First-principles data

formula, case, functional, "shortest hydrogen bond (F-H···O, from the adsorbate's H to the acceptor) [Å]", largest change in F-H bond length on adsorption [Å]
HF adsorbed on α-quartz SiO2(10-10) with 7.6 vicinal silanols per nm², molecularly adsorbed at 0.76 per nm², r2SCAN+rVV10, 1.51, 0.053